Crystal	System	Functional	Remark	Result
an isolated pair of neutral Sr and Pb atoms	lowest electronic state found, relative to the separate atoms	scalar-relativistic PBE0	not checked against measurements; lacks spin-orbit coupling, which matters here	interaction energy at a separation of 1.1 Å 186.9 eV; interaction energy at a separation of 1.2 Å 125.9 eV; interaction energy at a separation of 1.3 Å 86.29 eV; interaction energy at a separation of 1.4 Å 59.79 eV; interaction energy at a separation of 1.5 Å 41.70 eV; interaction energy at a separation of 1.6 Å 29.19 eV
Σ9 (221)[1-10] symmetric tilt grain boundary in CsCl-type RhAl	-	RPBE	not checked against measurements	GBE (grain boundary energy) 1.317 J/m2